Computed values

As7 Bi1 Ga8 in #216
functional: r²SCAN
electron effective mass: 0.03 electron masses